Calculated properties

Calculations on La3GaO (space group Pm-3m) with r²SCAN yield a density of 6.640 g/cm³, a mean distance to the nearest neighbour of 2.712 Å, a lattice constant a of 5.009 Å and a mean distance from the Ga site to its 12 nearest neighbours of 3.542 Å.

Calculations on Sr4ZnCd (space group Cmmm) with GGA-PBEsol yield a volume of 37 Å³ per atom.

Calculations on Cd2HgSSe2 (space group P3m1) with GGA-PBEsol yield a shear modulus (Hill average) of 15.38 GPa, a Young's modulus (Hill average) of 42.16 GPa, an elastic constant C11 of 79.86 GPa, an elastic constant C12 of 43.71 GPa, an elastic constant C13 of 39.03 GPa and an elastic constant C33 of 85.55 GPa.

Calculations on TiNbAl2 (space group P4/mmm) with r²SCAN yield a resistivity times mean free path, ρλ (in the basal plane) of 11.22 10⁻¹⁶ Ω m² and a resistivity times mean free path, ρλ (along c) of 9.503 10⁻¹⁶ Ω m².

With HSE12s, we obtain for CuAg2C3N3S3 (space group Cm) (+3.6% biaxial strain in the (001) plane) a calculated smallest direct gap of 3.596 eV, an energy relative to the unstrained cell of 5.739 meV/atom and a mean in-plane stress, positive in tension of 1.264 GPa.

Calculations on W2Mo4RuAg (space group Pmmm) with PET-OMAD-S (machine-learned potential) yield a shear modulus (Hill average) of 81.37 GPa, a Young's modulus (Hill average) of 221.0 GPa, a Poisson's ratio (Hill average) of 0.358, a longitudinal speed of sound in a polycrystal of 5.318 km/s, a transverse speed of sound in a polycrystal of 2.500 km/s and an elastic Debye temperature of 337.4 K.

With r²SCAN+D3(BJ)-ATM, we obtain for YBiO4 (space group I41/amd) (remark: doubtful) a hole mass (harmonic mean over directions) of 1.196 m_e.

Calculations on CsLaS2 (space group R3m) with rSCAN yield a volume of 33 Å³ per atom.